When CdZn3SeS2Te (Pmm2) is calculated with Stillinger-Weber (force field), the ΔE$_{mix}$ vs. Pmm2 CdZn$_3$Se$_3$Te and Pmm2 CdZn$_3$S$_3$Te is 1.153 meV atom⁻¹.